monoclinic AlInGa3P5 (Cm, No. 8) by r2SCAN meta-GGA (remark: doubtful) => CBM effective mass 0.38 mₑ
tetragonal RhGaO4 (I4_1md, No. 109) by DFT (PBEsol) => DOS within ~0.4 eV of EF 0.532 states/eV per atom, polycrystalline shear modulus in the Voigt-Reuss-Hill approximation 86.01 GPa, VRH-averaged elastic modulus E 229.1 GPa, elastic constant C11 427.1 GPa, elastic constant C12 61.90 GPa, elastic constant C13 160.9 GPa